First-principles data

[DFT-r2SCAN] Zn5Cu [Amm2]: Cu 3d contribution to N(E_F) in states per eV per Cu atom = 0.048, Zn 3d contribution to N(E_F) in states per eV per Zn atom = 0.004
[DFT-r2SCAN] H5O9KS2 [P21/c]: electric field gradient (EFG) V_zz at potassium nuclei = 1.59 ×10²¹ V/m², η_Q(K) = 0.48, K quadrupolar coupling constant C_Q (absolute value) = 2.31 MHz, highest NQR transition frequency for K = 1.20 MHz
[r²SCAN+rVV10] CsCuPuS3 [Cmcm]: V/N = 25.8 Å^3/atom
[DFT-r2SCAN] GaAuSr [P-6m2]: bare Drude plasma energy = 5.50 eV, minimum unscreened ħω_p over polarizations = 5.11 eV, lowest bulk plasmon energy = 3.48 eV, transparency window width above the plasmon energy = 0.00 eV, Q_LSP (−ε′/ε″) at 633 nm = 0.65, solar absorptivity of the opaque material = 32 %
[r²SCAN+rVV10 shifted to the HSE06 gap] C5H4N2O5Pb [P21/c]: absorption threshold for vertical transitions at α = 1 μm⁻¹ = 4.59 eV, calculated absorption onset energy minus bandgap = 0.03 eV, absorption threshold for vertical transitions at α = 10 μm⁻¹ = 4.77 eV, α_dir(589 nm) = 0.00 per μm, ideal solar conversion efficiency of a 0.5 micron thick PV cell without phonon-assisted absorption = 0.0 %
[DFT-r2SCAN] SnAl4Au3Ac2 [P-4m2]: number of 6d electrons per actinium atom in filled states = 2.4, band center ε_6d − E_F of occupied Ac states = -2.67 eV, number of 5f electrons per actinium atom in filled states = 0.4, band center ε_5f − E_F of occupied Ac states = -3.23 eV, number of 5d electrons per gold atom in filled states = 9.5, band center ε_5d − E_F of occupied Au states = -5.38 eV
[r²SCAN shifted to the HSE06 gap] calcium selenite [P21/m]: 589 nm refractive index for polarization 54° off the c-axis = 1.82, n_b(589 nm) = 1.94, refractive index at 589 nm for light polarized at 33° to a = 1.99
[DFT-r2SCAN] Zr2Hf3CaN6 [C2/m]: average QTAIM charge of Ca = 1.38 e, average QTAIM charge of Hf = 2.21 e, average QTAIM charge of Zr = 1.86 e, average QTAIM charge of N = -1.96 e
[DFT-r2SCAN] ScIn(AsO4)2 [I-4m2]: in-plane (ab) hole effective mass = 2.4 mₑ, hole mass parallel to the c-axis = 6.2 mₑ
[DFT-r2SCAN] Al2IrCo2FeMn2 [P-4m2]: maximum ρλ over the transport axes = 22.0 ×10⁻¹⁶ Ω m², spin polarization of the current = 98 %
[r²SCAN shifted to the HSE06 gap] β-potassium tetrafluoroargentate(II): 589 nm refractive index for polarization 42° off the c-axis = 1.46, n_b(589 nm) = 1.57, refractive index at 589 nm for light polarized at 44° to a = 1.60
[DFT-r2SCAN] Ca2MgAu4Si3 [P-4m2]: hyperbolic window width = 0.00 eV, mean imaginary dielectric constant ε₂ due to interband transitions at wavelengths of 800 to 2500 nm = 24
[DFT-r2SCAN] Sc2CuAuC [P4/mmm]: ε′(633 nm) = 0.97, imaginary part of the dielectric function at 633 nm = 14
[DFT-HSE06] UBr2F [R3m]: calculated minimum direct band gap = 2.35 eV
[DFT-r2SCAN] PtNi3La2P4 [P-4m2]: calculated electronic band gap = 0.00 eV
[r²SCAN+rVV10] BiCaSr [P4/nmm]: Ca quadrupolar coupling constant C_Q (absolute value) = 1.11 MHz, highest NQR transition frequency for Ca = 0.237 MHz, electric field gradient (EFG) V_zz at bismuth nuclei = 9.95 ×10²¹ V/m², η_Q(Bi) = 0.00, Bi quadrupolar coupling constant C_Q (absolute value) = 102 MHz, highest NQR transition frequency for Bi = 16.9 MHz